thermal ALD of MoSi2 on Si-terminated hexagonal MoSi2(10-11) from Mo((CH3)3CN)2(N(CH3)2)2, then SiHCl3, then H2 (doses: 10 Pa for 2 s then 100 Pa for 10 s then 100 Pa for 10 s, with 5 s purges) was studied in a mean-field microkinetic model on r2SCAN+rVV10//rev-vdW-DF2 (worse than guessing on published processes) (remark: this model missed its lab check; growth from the precursor alone may be false; the model has no sink for the precursor's carbon, so any that stays limits growth; some by-products' volatility is assumed; saturation is unsure, as dense layers rebuild the surface; no growth of MoSi2, with solid C favoured; that may be false, as this functional puts deposition too far uphill), where its net Mo deposition per ALD cycle at 200 °C equals 0.11 atoms/nm² and its net Si deposition per ALD cycle at 200 °C equals 0.00 atoms/nm².